{"formula": "Bi6NbO12", "sg": "No. 148", "xc": "LDA", "electronic density of states near the Fermi level (within about 0.4 eV) [states/eV per atom]": 0.436}
{"formula": "Ca3O7V2", "sg": "No. 139", "case": "same cell size and shape as Sr3V2O7", "xc": "GGA-PBEsol", "electronic density of states near the Fermi level (within about 0.4 eV) [states/eV per atom]": 0.324, "near-E_F spin polarization [%]": 3.30, "maximum atom-resolved spin moment [μB]": 0.076}
{"formula": "Ge3In8", "sg": "No. 12", "case": "biaxial ε_∥ = +2.4%, (001) plane", "xc": "GGA-PBEsol", "remark": "doubtful", "electronic density of states near the Fermi level (within about 0.4 eV) [states/eV per atom]": 0.457, "elastic strain energy [meV per atom]": 6.107}
{"formula": "AgCsNpS3", "sg": "No. 63", "case": "biaxial ε_∥ = +2.4%, (001) plane", "xc": "vdW-DF2", "electronic density of states near the Fermi level (within about 0.4 eV) [states/eV per atom]": 0.584, "near-E_F spin polarization [%]": 100, "maximum atom-resolved spin moment [μB]": 3.206}